bare CoSi2(111), ending in a Si-Co-Si trilayer, ordered monolayer of the carboxylic acid C9H18O2 (R-COOH → RCOO* + ½ H2, R = octyl)
functional: rev-vdW-DF2
remark: not checked against measurements; a small difference, which magnifies errors
grafting energy per additional molecule between grafting densities of 3.28 and 4.10 nm⁻² (negative = favourable): -3.0 eV

aqueous-phase hydrolysis of the Sc-N linkage by H3O⁺ in the ScF2(H2O)-NHSc(OH)2(H2O) cluster representing ScN, 3 additional explicit water molecules, 1 M etchant, hydrolysis
functional: ωB97M-V/C-PCM//B3LYP-D4
remark: this method missed its lab check; the change with temperature is unreliable; the metal has fewer neighbors than in many solids, so may react far more easily than its film; the metal may hold too few waters; ωB97M-V's barriers on metals are below measured ones; forms with a further bridge, which can be much lower, were left out
log10 of the Eyring rate constant per bond (s⁻¹) at 80 °C and 1 M etchant: 3.3
log10 of the Eyring rate constant per bond (s⁻¹) at 160 °C and 1 M etchant: 4.8

α-cristobalite SiO2(101) slab bearing 4.9 single silanols (≡Si-OH) per square nanometer of surface, band of the O-H stretch of OH bonded to Si (one mode per cell) at the reacting site after the step O-HfCl3* + MeNH2 → O-HfCl2(NHMe)* + HCl (earlier: HfCl4 binds at O-H and loses Cl as HCl), simulation cell of 1.6 nm²
functional: rev-vdW-DF2
remark: such values missed their lab check in r2SCAN+rVV10; the product may have lower forms
ν̃_harm: 3696 cm-1

amorphous indium gallium zinc oxide with an atomic ratio of In:Ga:Zn = 5:1:6, In atom (bonded to 6 O; 3.99 Å from the defect) at an O vacancy (charge 0; the missing O was bonded to 3 In and 1 Zn; nearest metals Zn at 1.6 Å, In at 2.1 Å, In at 2.3 Å, In at 2.8 Å and In at 2.9 Å)
functional: HSE06 on r²SCAN geometries
remark: such values missed their lab check, which had only other elements; a learned potential made the glass
¹¹⁵In quadrupole coupling C_Q (eQV_zz/h): 182 MHz

reaction Ru(EtCp)(dmpd)(g) + 38/3 O3(g) → Ru(s) + 14 CO2(g) + 10 H2O(g), dmpd: 2,4-dimethylpentadienyl
functional: ωB97M(2) with measured sublimation enthalpies
remark: the same calculation in ωB97M-V missed its lab check
Δ_rH(298 K): -105.03 eV

a-InGaZnO4 terminated by OH at an areal density of 6.9 nm⁻², band of the Ga-O stretch of O bonded to Ga and Si (one mode per cell) at the reacting site before the step O-H* + O-SiH2(NHtBu)* → (O)2SiH2* + tBuNH2 (earlier: SiH2(NHtBu)2 binds at O-H and loses NHtBu as tBuNH2), simulation cell of 1.2 nm²
functional: r²SCAN+rVV10
remark: such values missed their lab check in r2SCAN+rVV10; one small patch, and a learned potential made the glass
ν̃_harm: 534 cm-1

incorporated water (one molecule, as H2O or two hydroxyls) in amorphous In-Ga-Zn-O with [In]:[Ga]:[Zn] = 2:1:2, at a site beside a void where it rests at charge 0 as two hydroxyls, with O bonded to Ga at 1.85 Å, Zn at 1.97 Å, and O bonded to Zn at 2.01 Å, In at 2.13 Å, Fermi level at the conduction band minimum, against water vapour
functional: DD-PBE0
remark: a learned potential made the glass; not checked against measurements, and a related check on crystals missed; without dispersion; one site in one model
defect formation energy, q = 0: -0.84 eV

α-Al2O3 [No. 167], Hg incorporated on the Al sublattice, charge +2, spin 1/2, about C1 symmetry, nucleus: O with 3 Al at 1.87 to 2.04 Å and 1 Hg at 2.18 Å, with the most spin
functional: r²SCAN on HSE06 geometries
¹⁷O nuclear quadrupole coupling e²Qq/h: -4.65 MHz
Voronoi atomic spin population ρ: 0.291 electrons

amorphous In-Zn mixed oxide with a molar In-to-Zn ratio of 1:5, O atom (bonded to 4 Zn; 3.79 Å from the defect) at interstitial H (charge +1; as a hydroxyl; nearest metals Zn at 2.3 Å, Zn at 2.4 Å, Zn at 2.8 Å, Zn at 2.8 Å and Zn at 2.8 Å)
functional: DFT-r2SCAN
remark: not checked against measurements; a learned potential made the glass; without the cell's charged background, about 0.2 eV higher per unit of positive charge; with the core hole its sign may differ
initial-state O 1s core-level shift (CLS) from the mean O binding energy in the defect-free film: 0.07 eV
O 1s BE shift (initial state only, same atom, defective minus pristine): 0.03 eV

RuAl [No. 221], Sb impurity, chemical potentials bounded by the elemental phases or spontaneous vacancy formation, competing compounds not considered
functional: RPBE on r²SCAN geometries
remark: the same calculation in r2SCAN missed its lab check; may not be converged with the cell's size; this route is in doubt
equilibrium E_a for Ru-vacancy-assisted diffusion from the ground-state site, Ru-rich: 5.49 eV
Q (V_Ru mechanism, equilibrium, Al-rich, from the most stable site): 2.40 eV

amorphous In-Ga mixed oxide with a molar In-to-Ga ratio of 2:1, Ga atom (bonded to 4 O; to 5 O without the defect; 2.33 Å from the defect) at an O vacancy (charge +2; the missing O was bonded to 2 In and 2 Ga; nearest metals Ga at 2.3 Å, Ga at 2.3 Å, In at 2.4 Å, In at 2.4 Å and In at 3.6 Å)
functional: HSE06 on r²SCAN geometries
remark: such values missed their lab check; a learned potential made the glass
⁷¹Ga quadrupolar coupling constant C_Q: 20.2 MHz

t-HfO2 (001) slab in vacuum (P42/nmc, 6 cation layers), ε_∥ = +3% (biaxial), both faces clean, (hkl) in the 3.6 × 3.6 × 5.2 Å setting
functional: r²SCAN on r²SCAN+rVV10 geometries
remark: not checked against measurements
parent-crystal energy at the film's strain, referenced to the bulk monoclinic P21/c phase at zero strain: 243.6 meV per cation

elementary step MoO2Br2* → MoO2Br* + Br* on B-covered Mo(321) with 16.2 preadsorbed B atoms per nm², A = 1.11 nm²
functional: optB88-vdW//rev-vdW-DF2
remark: the same calculation in rev-vdW-DF2 missed its lab check on clean surfaces' barriers; the search may have missed a lower arrangement of the layer; the clean surface's value is doubtful
difference in gas-referenced transition-state energy between the covered and clean surfaces (covered − clean): 3.12 eV

an As vacancy near the interface of pseudomorphic In0.5Ga0.5As on InP(001), 6.6 Å into the In0.5Ga0.5As from interface 1, at a site bonded to 2 Ga + 2 In
functional: DFT-r2SCAN
remark: one site in one model; one charge is only metastable; the same calculation in HSE06 missed its lab check
thermodynamic charge transition level ε(+3/+1) referenced to the In0.5Ga0.5As valence band maximum: -0.50 eV
thermodynamic charge transition level ε(+1/0) referenced to the In0.5Ga0.5As valence band maximum: 0.52 eV

ordered In0.25Al0.75As [No. 215], Ir incorporated on the Al sublattice, ordered structure, atoms exchanged with the bulk elements
functional: DFT-HSE06
remark: a hybrid suits this metal reservoir poorly; not checked against measurements
E_f(q = -2, E_F = E_VBM): 5.96 eV

HfO2 (polar orthorhombic, No. 29) doped with La and Ta on 6.25% and 6.25% of the cation sites respectively, (001) layer, 0% biaxial strain, one quasi-random Hf28La2Ta2O64 structure, lowest polarization-inversion path found with no constraint on the path, 32 formula units
functional: HSE06 on r²SCAN+rVV10 geometries
computed band gap E_g (at the transition state): 5.35 eV